At the PBE0-D3(BJ) level, gaseous Mg(mmp)2 (mmp: 1-methoxy-2-methyl-2-propoxo) shows a shortest Mg-O distance (centre to ligand) of 1.873 Å, a longest Mg-O distance (centre to ligand) of 2.072 Å, an intrinsic atomic orbital charge on the central Mg of 1.65 e and a Bader charge on the central Mg of 1.75 e.

At the r2SCAN level, Mg1 O1 (space group Fm-3m) (fully relaxed (001)[110] shear deformation) shows a shortest Mg-O distance (among the unstrained crystal's neighbours, at the highest stress) of 2.05 Å and a longest Mg-O distance (among the unstrained crystal's neighbours, at the highest stress) of 2.30 Å.